{"compound": "Ta at the Σ9 (114)[1-10] symmetric tilt grain boundary in bcc W", "system": "most stable site, one solute atom per 0.85 nm²", "method": "r²SCAN", "distance between the tantalum solute and its closest tungsten neighbor [Å]": 2.73, "atoms-in-molecules (AIM) charge of the Ta solute atom [e]": 1.05, "Voronoi volume of the Ta solute [Å3]": 20.3}